DFT results

SG4 gives ZnTiN2 in I-42d (+3% biaxial strain in the (001) plane) an energy relative to the unstrained cell of 9.589 meV/atom and a mean in-plane stress, positive in tension of 4.293 GPa.
DFT (PBEsol) predicts that GaAlB3N5 in R3m (+1.5% biaxial strain in the (0001) plane, other dimensions held) has an energy relative to the unstrained cell of 6.905 meV/atom and a mean in-plane stress, positive in tension of 9.121 GPa.
PET-MAD-S 1.6 (machine-learned potential) predicts that YN in #194 (+3% shear strain between [1-100] and [11-20]) has an energy relative to the unstrained cell of 0.972 meV/atom and a shear stress of 0.634 GPa.
DFT (r2SCAN) gives V2MgO6 in #12 (+1.6% biaxial strain in the (001) plane, other dimensions held) (remark: doubtful: this method may have relaxed the cell to another structure than the given one) an energy relative to the unstrained cell of 1.832 meV/atom and a mean in-plane stress, positive in tension of 1.428 GPa.
PET-MAD-S 1.6 (machine-learned potential) predicts that AlScN2 in #156 (+2% biaxial strain in the (11-20) plane, other dimensions held) has an energy relative to the unstrained cell of 11.58 meV/atom and a mean in-plane stress, positive in tension of 7.177 GPa.
DFT (PBEsol) gives MgCsRbBrCl3 in #107 (+3% biaxial strain in the (001) plane, other dimensions held) an energy relative to the unstrained cell of 7.523 meV/atom and a mean in-plane stress, positive in tension of 1.289 GPa.
DFT (PBEsol) gives Y2ScInN4 in Cmmm (-3% uniaxial strain along [010], other dimensions held) an energy relative to the unstrained cell of 12.78 meV/atom and a uniaxial stress, positive in tension of -10.70 GPa.
MACE-MPA-0 (machine-learned potential) gives Ga2SbS4 in #87 (+2.4% biaxial strain in the (001) plane) an energy relative to the unstrained cell of 2.413 meV/atom and a mean in-plane stress, positive in tension of 0.580 GPa.
DFT (PBEsol) predicts that CdCaSrAsSb in #36 (+2% uniaxial strain along [100], other dimensions held) has an energy relative to the unstrained cell of 3.295 meV/atom and a uniaxial stress, positive in tension of 1.821 GPa.
DFT (PBEsol) predicts that KTe in #55 (-0.8% biaxial strain in the (001) plane) has an energy relative to the unstrained cell of 0.460 meV/atom and a mean in-plane stress, positive in tension of -0.276 GPa.
AM05 gives MgGeN2 in #160 (-0.5% uniaxial strain along [0001]) an energy relative to the unstrained cell of 0.255 meV/atom and a uniaxial stress, positive in tension of -1.338 GPa.
SOGGA predicts that PtRuSc2 in #123 (+3% biaxial strain in the (100) plane) has an energy relative to the unstrained cell of 27.06 meV/atom and a mean in-plane stress, positive in tension of 8.658 GPa.
TM gives Ir3RuSr8 in #221 (+2% uniaxial strain along [111], other dimensions held) an energy relative to the unstrained cell of 1.629 meV/atom and a uniaxial stress, positive in tension of 0.946 GPa.
rigid-ion Morse (force field) predicts that α-quartz GeO2 in P3121 (-1.6% uniaxial strain along [1-100]) has an energy relative to the unstrained cell of 0.531 meV/atom and a uniaxial stress, positive in tension of -0.649 GPa.
r²SCAN+rVV10+SOC predicts that SbS2 in #12 (+1% biaxial strain in the (001) plane) has an energy relative to the unstrained cell of 1.332 meV/atom and a mean in-plane stress, positive in tension of 0.899 GPa.
PET-OMat-S (machine-learned potential) gives ferroelectric TaLiO3 in #161 (+3% uniaxial strain along [0001], other dimensions held) an energy relative to the unstrained cell of 7.720 meV/atom and a uniaxial stress, positive in tension of 7.375 GPa.
hybrid DFT (HSE06) gives BiAuCa2 in #225 (-2.25% biaxial strain in the (001) plane) an energy relative to the unstrained cell of 9.595 meV/atom and a mean in-plane stress, positive in tension of -2.548 GPa.
DFT (r2SCAN) gives TaTe4 in P4/mcc (+2.25% shear strain between [110] and [001]) an energy relative to the unstrained cell of 0.689 meV/atom and a shear stress of 0.320 GPa.
DFT (r2SCAN) predicts that AlGaN2 in #31 (-3% biaxial strain in the (001) plane) has an energy relative to the unstrained cell of 31.30 meV/atom and a mean in-plane stress, positive in tension of -15.81 GPa.
DFT-LDA predicts that 1T-PtS2 in #164 (+1.12% shear strain between [1-100] and [0001]) (remark: doubtful: it relaxed to a cell whose proportions differ from the given one's by over 8%) has an energy relative to the unstrained cell of 0.345 meV/atom and a shear stress of 0.600 GPa.
r²SCAN+rVV10 gives AlBN2 in Cm (-1.5% biaxial strain in the (001) plane) an energy relative to the unstrained cell of 7.590 meV/atom and a mean in-plane stress, positive in tension of -8.893 GPa.
rVV10 predicts that Ca2PF in #59 (+3% biaxial strain in the (001) plane) has an energy relative to the unstrained cell of 11.39 meV/atom and a mean in-plane stress, positive in tension of 2.764 GPa.
vdW-DF2 predicts that ZnPbCdMgSe4 in #82 (+1% uniaxial strain along [110]) has an energy relative to the unstrained cell of 0.187 meV/atom and a uniaxial stress, positive in tension of 0.192 GPa.
DFT (PBEsol) predicts that Zn3MgO4 in #115 (+2% biaxial strain in the (001) plane) has an energy relative to the unstrained cell of 2.553 meV/atom and a mean in-plane stress, positive in tension of 1.724 GPa.
BLYP predicts that Ir4P4Te3S in #146 (+3% biaxial strain in the (0001) plane, other dimensions held) has an energy relative to the unstrained cell of 28.39 meV/atom and a mean in-plane stress, positive in tension of 7.330 GPa.
PBEsol+D3(BJ)-ATM predicts that Ta2O5 in Cmmm (+3% shear strain between [001] and [100]) has an energy relative to the unstrained cell of 2.404 meV/atom and a shear stress of 1.879 GPa.
optPBE-vdW predicts that ZrGeO4 in #141 (-1% biaxial strain in the (001) plane) has an energy relative to the unstrained cell of 2.734 meV/atom and a mean in-plane stress, positive in tension of -3.361 GPa.
PET-MAD-S 1.6 (machine-learned potential) gives orthorhombic InLaO3 in #62 (-2.25% uniaxial strain along [100]) an energy relative to the unstrained cell of 3.398 meV/atom and a uniaxial stress, positive in tension of -3.376 GPa.
MACE-MPA-0 (machine-learned potential) predicts that InP (+3.6% shear strain between [001] and [110]) has an energy relative to the unstrained cell of 4.191 meV/atom and a shear stress of 1.397 GPa.
r²SCAN-L gives beta-BeO (+1% uniaxial strain along [001], other dimensions held) an energy relative to the unstrained cell of 0.817 meV/atom and a uniaxial stress, positive in tension of 4.587 GPa.
DFT-LDA predicts that stannite-type SnZnAg2S4 (+1% biaxial strain in the (110) plane) has an energy relative to the unstrained cell of 1.368 meV/atom and a mean in-plane stress, positive in tension of 1.109 GPa.
DFT (r2SCAN) predicts that AlPtTa in #216 (-2.4% uniaxial strain along [110]) has an energy relative to the unstrained cell of 7.839 meV/atom and a uniaxial stress, positive in tension of -5.596 GPa.